Simulation summary

| Formula | Symmetry | Case | Method | Remark | Result |
|---|---|---|---|---|---|
| Cs2AuH5 | I4mm | -1% biaxial strain in the (001) plane | HSE06 | - | unit-cell edge length a 6.253 Å; cell length c 9.555 Å; crystal density 4.159 g/cm3; avg. NN distance r_NN 2.052 Å; minimum first-shell distance around Cs 3.145 Å; largest Cs–ligand distance in the first coordination shell 3.341 Å |
| Sn6Al2PN | C2/m | - | PET-OMat-S (machine-learned potential) | without LO-TO splitting | ω_max(Γ) 215 cm⁻¹ |
| zircon GdVO4 | - | uniaxial [001] strain of -2.4%, laterally clamped | PBEsol | - | magnetization M 1.17 μB/atom |
| AgAlSe2 | Pna21, #33 | - | PBEsol | - | directionally averaged hole effective mass (harmonic mean) 0.382 m₀ |
| Cu2HfTe3 | C2/m, #12 | -1.2% [100] uniaxial strain | HSE06 | - | largest Te–ligand distance in the first coordination shell 3.077 Å; average Poisson strain 0.235 % |
| WMo2Se6 | P-6m2, #187 | (0001) biaxial strain, ε = -1.5% | HSE06+D3 | - | ε_⊥ (normal to the (0001) plane) 0.525 % |
| WPt4 | I4/m, #87 | (110) biaxial strain, ε = -1.2% | r2SCAN | - | DOS near E_F (about ±0.2 eV) 0.782 states/eV per atom; E_strain 5.591 meV atom⁻¹; ⟨σ_∥⟩ (tension positive) -5.071 GPa |
| AgAuB2O4 | C2, #5 | - | rev-vdW-DF2 | - | formation energy -1.51 eV per atom |
| BaIrPbO6 | P312 | - | r2SCAN | - | DOS near E_F (about ±0.2 eV) 0.213 states/eV per atom; spin polarisation of the electronic states near the Fermi level 87.34 %; maximum site-projected spin moment 1.497 μB |
| KAsSeTe | R3m, #160 | - | PET-MAD-S 1.6 (machine-learned potential) | - | mean atomic volume 29.4 Å^3/atom |
| Ag2CdGeTe3S | Cm, #8 | Cm atomic arrangement with 50% mixed pairs | r2SCAN | - | theoretical E_gap 0.42 eV |
| C5F2BrI2N | P21/c, #14 | with the lattice vectors of C5H2BrI2N | rVV10 | - | avg. NN distance r_NN 1.542 Å; F-site bond distance averaged over the first neighbor shell 1.348 Å |
| AgSnAs | C2, #5 | - | r2SCAN | - | DOS near E_F (about ±0.2 eV) 0.153 states/eV per atom |
| GeBiSbTe4 | - | isolated sheet | r2SCAN | doubtful | valence band maximum below the vacuum level 5.33 eV |
| Sc4Bi3Se | Cmmm, #65 | Immm atomic arrangement with 42% mixed pairs | r2SCAN | - | crystal density 7.203 g/cm3; avg. NN distance r_NN 2.909 Å; unit-cell edge length a 8.343 Å; b lattice parameter 11.77 Å; cell length c 4.158 Å |
| wolframite-type MgWO4 | P2/c | +1% biaxial strain in the (001) plane, other dimensions held | BLYP | doubtful | directionally averaged hole effective mass (harmonic mean) 3.836 m₀ |